First-principles data

Calculations on BeZn3S4 (R3m) ([1-100] axis strained uniaxially by +0.8%) with PET-OMat-S (machine-learned potential) yield an energy relative to the unstrained structure of 0.360 meV/atom and a uniaxial stress (+ tensile, − compressive) of 0.778 GPa. With PET-OMat-S (machine-learned potential), we obtain for V2NiPd5 (I4/mmm) a compression modulus of 179 GPa. With MACE-MPA-0 (machine-learned potential), we obtain for LuNbO4 (Cmcm) a cell volume per atom of 15.9 A^3/atom. With DFT-r2SCAN, we obtain for PoGa2S4 (I4/m) (biaxially strained by +1.2% in the (001) plane) a static relative permittivity of 12.9. With r2SCAN+D3(BJ), we obtain for WAu5 (P2/m) (remark: doubtful: the cells may be in different spin or electronic states, so their differences needn't come from the stated change) a near-Fermi-level density of states (DOS, window half-width ≈ 0.4 eV) of 0.744 states/eV per atom. Calculations on Pb3SnS4 (R-3m) (keeping the Pb3SnSe4 lattice) with DFT-HSE06 yield a computed electronic band gap of 0.93 eV. Calculations on Ca2PdPtH8 (C2/m) with AM05 yield a formation enthalpy of -0.39 eV per atom. With LAK, we obtain for LaPdSi (P-6m2) ([1-100] axis strained uniaxially by +2.4%) a cell volume per atom of 23.5 A^3/atom. With DFT (LDA), we obtain for Al7NP6 (I-4m2) (remark: doubtful) a m_e* of 0.42 m₀. Calculations on FeSi (Pm-3m) (at a pressure of 6 GPa) with DFT-PBEsol yield a cell volume per atom of 10.0 A^3/atom. With DFT-PBEsol, we obtain for TaRu5 (Cmmm) a near-Fermi-level density of states (DOS, window half-width ≈ 0.2 eV) of 0.989 states/eV per atom, a Voigt–Reuss–Hill shear modulus of 148.3 GPa, a VRH Young's modulus of 383.9 GPa, a VRH Poisson's ratio of 0.294, a longitudinal wave velocity of the polycrystalline aggregate of 6.138 km s⁻¹ and a polycrystalline transverse sound velocity of 3.314 km s⁻¹. With DFT-HSE06, we obtain for MnAl2 (P4/mmm) (remark: doubtful) a cell volume per atom of 17.8 A^3/atom. Calculations on YLaAgCu (F-43m) with DFT-PBEsol yield a near-Fermi-level density of states (DOS, window half-width ≈ 0.2 eV) of 0.856 states/eV per atom, a Voigt–Reuss–Hill shear modulus of 22.29 GPa, a VRH Young's modulus of 60.17 GPa, a single-crystal elastic constant C11 of 93.54 GPa, a single-crystal elastic constant C12 of 53.08 GPa and a single-crystal elastic constant C44 of 23.79 GPa. With DFT-HSE06, we obtain for ScZrN (P-6m2) (+1.5% (11-20) biaxial strain, out-of-plane dimension fixed) a computed electronic band gap of 0.00 eV. With rVV10, we obtain for ZrSn3S7Se (P3m1) a softest optical mode frequency at q = 0 (negative if unstable) of 19.00 cm⁻¹. Calculations on ordered Mg0.5Cd0.5S (R3m) ([0001] axis strained uniaxially by +1%) with DFT-PBEsol yield a computed minimum direct band gap of 1.803 eV. With MACE-MPA-0 (machine-learned potential), we obtain for ordered MoNi2Al1.5Ga1.5 (I4/mmm) a formation enthalpy of -0.35 eV per atom. With BLYP, we obtain for Zn3PdAg (C2/c) a near-Fermi-level density of states (DOS, window half-width ≈ 0.2 eV) of 0.283 states/eV per atom. With PET-OMat-S (machine-learned potential), we obtain for NaCaAs (F-43m) a formation enthalpy of -0.86 eV per atom. With DFT-PBEsol, we obtain for ordered Hf0.5Ti0.5Rh3 (P4/mmm) a formation enthalpy of -0.68 eV per atom. With optB86b-vdW, we obtain for Pt7Al (Fm-3m) a longitudinal wave velocity of the polycrystalline aggregate of 4.254 km s⁻¹, a polycrystalline transverse sound velocity of 1.904 km s⁻¹ and a Debye temperature Θ_D from the average sound velocity of 258.3 K. With DFT-PBEsol, we obtain for InGa2Sb3 (I-4m2) a formation enthalpy of -0.09 eV per atom. With DFT-r2SCAN, we obtain for La2Ge2S (R-3m) a softest optical mode frequency at q = 0 (negative if unstable) of 89.42 cm⁻¹. Calculations on ordered NaCaAs0.75P0.25 (P-43m) with DFT-HSE06 yield a computed electronic band gap of 2.34 eV.